DFT results

1. Y2TiN3 (space group P-3m1): r2SCAN V/N 12.7 Å^3/atom
2. Ag$_{2}$HgSe$_{2}$ (20$\bar{1}$) surface (space group C2/m, no. 12): r2SCAN+rVV10 surface energy γ 0.31 J m-2
3. ZrZnAl2 (space group P4/mmm): r2SCAN+rVV10 crystal density 5.27 g cm⁻³, E$_{compound}$ − E$_{competing}$ phases -14 meV atom⁻¹, cohesive energy E$_{c}$ 4.30 eV/atom, density of states at the Fermi level 0.23 per eV per atom
4. Ba$_{8}$W$_{7}$MoN$_{24}$ (space group P1, no. 1): HSE06 E$_{f}$ -0.59 eV/atom